Simulation summary

Formula & System & Functional & Remark & Result \\
\hline
the gas-phase ligand exchange Hf(CH3)2Cl2 + Al(CH3)3 → Hf(CH3)3Cl + Al(CH3)2Cl & - & r2SCAN-D4//ωB97X-D3(BJ) & not checked against measurements & enthalpy change from reactants to products at 298 K 35.4 kJ mol⁻¹ \\
gas-phase protolysis WH2Cp2 + CH3SH → WH(CH3S)Cp2 + H2 & - & ωB97M-V//ωB97X-D3(BJ) & this method missed its lab check on transition metals' reaction enthalpies & enthalpy change from reactants to products at 298 K -26.3 kJ mol⁻¹; Gibbs free energy change for the reaction at 100 °C and 1 bar -6.2 kJ mol⁻¹; Gibbs free energy change for the reaction at 200 °C and 1 bar -1.0 kJ mol⁻¹; Gibbs free energy change for the reaction at 300 °C and 1 bar 4.0 kJ mol⁻¹; Gibbs free energy change for the reaction at 400 °C and 1 bar 8.8 kJ mol⁻¹ \\
the gas-phase protolysis SiBr2(OCH3)2 + CH3OH → SiBr(OCH3)3 + HBr & - & CCSD(T)//ωB97X-D3(BJ) & - & enthalpy change from reactants to products at 298 K -32.1 kJ mol⁻¹ \\
oxidative addition Ir(CH2CHCH2)(CO)3(g) + SiH2Cl2(g) → IrH(CH2CHCH2)(SiHCl2)(CO)3(g) & - & r2SCAN-D4//ωB97X-D3(BJ) & the same calculation in ωB97M-V missed its lab check on transition metals' reaction enthalpies & enthalpy change from reactants to products at 298 K -49.2 kJ mol⁻¹ \\
homogeneous gas-phase protolytic reaction between NiCl2 and H2O2 producing Ni(OOH)Cl and HCl & - & r2SCAN-D4//ωB97X-D3(BJ) & the same calculation in ωB97M-V missed its lab check on transition metals' reaction enthalpies & enthalpy change from reactants to products at 298 K 28.1 kJ mol⁻¹ \\
bimolecular gas-phase abstraction step NH2 + GeH4 → NH3 + GeH3 & - & PBE0-D3(BJ)//ωB97X-D3(BJ) & - & enthalpy change from reactants to products at 298 K -90.2 kJ mol⁻¹ \\
homogeneous gas-phase protolytic reaction between PtF6 and HI producing PtF5I and HF & - & PBE0-D3(BJ)//ωB97X-D3(BJ) & the same calculation in ωB97M-V missed its lab check on transition metals' reaction enthalpies; strong spin-orbit coupling is left out & enthalpy change from reactants to products at 298 K -187.1 kJ mol⁻¹ \\
gas-phase ligand exchange Co(acac)2 + Si2H6 → CoH(acac) + CH3C(O)CHC(CH3)OSiH2SiH3 & acac: acetylacetonate & r2SCAN-D4//ωB97X-D3(BJ) & not checked against measurements & enthalpy change from reactants to products at 298 K 163.6 kJ mol⁻¹ \\
protonolysis reaction Al(C2H5)3 + CH3C(O)OH → Al(CH3C(O)O)(C2H5)2 + C2H6 in the gas phase & - & ωB97M-V//ωB97X-D3(BJ) & - & enthalpy change from reactants to products at 298 K -232.5 kJ mol⁻¹; Gibbs free energy change for the reaction at 100 °C and 1 bar -217.5 kJ mol⁻¹; Gibbs free energy change for the reaction at 200 °C and 1 bar -213.7 kJ mol⁻¹; Gibbs free energy change for the reaction at 300 °C and 1 bar -209.7 kJ mol⁻¹; Gibbs free energy change for the reaction at 400 °C and 1 bar -205.8 kJ mol⁻¹ \\
oxidative addition Rh(CH2CHCH2)(CO)(g) + SiH2Cl2(g) → Rh(CH2CHCH2)(SiH2Cl)Cl(CO)(g) & - & PBE0-D3(BJ)//ωB97X-D3(BJ) & the same calculation in ωB97M-V missed its lab check on transition metals' reaction enthalpies; an atom bridges the metal and another atom in the product & enthalpy change from reactants to products at 298 K -107.7 kJ mol⁻¹ \\
oxidative addition Co(CO)3(g) + CH4(g) → CoH(CH3)(CO)3(g) & - & PBE0-D3(BJ)//ωB97X-D3(BJ) & the same calculation in ωB97M-V missed its lab check on transition metals' reaction enthalpies; a species has a lower, rearranged form & enthalpy change from reactants to products at 298 K 81.2 kJ mol⁻¹ \\
homogeneous gas-phase protolytic reaction between WBr5 and H2O2 producing W(OOH)Br4 and HBr & - & PW6B95-D3(BJ)//ωB97X-D3(BJ) & the same calculation in ωB97M-V missed its lab check on transition metals' reaction enthalpies; strong spin-orbit coupling is left out & enthalpy change from reactants to products at 298 K -15.8 kJ mol⁻¹ \\
protonolysis reaction AlF3 + CH3C(O)OH → Al(CH3C(O)O)F2 + HF in the gas phase & - & PBE0-D3(BJ)//ωB97X-D3(BJ) & - & enthalpy change from reactants to products at 298 K -52.2 kJ mol⁻¹ \\
metathesis reaction Ru(CH3)Cl3 + Al(CH3)3 → Ru(CH3)2Cl2 + Al(CH3)2Cl in the gas phase & - & ωB97M-V//ωB97X-D3(BJ) & not checked against measurements; a ground state's spin is unsure & enthalpy change from reactants to products at 298 K -123.4 kJ mol⁻¹; Gibbs free energy change for the reaction at 100 °C and 1 bar -130.1 kJ mol⁻¹; Gibbs free energy change for the reaction at 200 °C and 1 bar -132.0 kJ mol⁻¹; Gibbs free energy change for the reaction at 300 °C and 1 bar -134.0 kJ mol⁻¹; Gibbs free energy change for the reaction at 400 °C and 1 bar -135.9 kJ mol⁻¹ \\
gas-phase ligand exchange Ir(acac)(cod) + Al(CH3)3 → Ir(CH3)(cod) + Al(acac)(CH3)2 & acac: acetylacetonate, cod: 1,5-cyclooctadiene & PBE0-D3(BJ)//ωB97X-D3(BJ) & not checked against measurements & enthalpy change from reactants to products at 298 K -43.4 kJ mol⁻¹ \\
gas-phase protolysis ScCp2Cl + CH3OH → Sc(CH3O)CpCl + CpH & - & r2SCAN-D4//ωB97X-D3(BJ) & the same calculation in ωB97M-V missed its lab check on transition metals' reaction enthalpies & enthalpy change from reactants to products at 298 K 26.2 kJ mol⁻¹ \\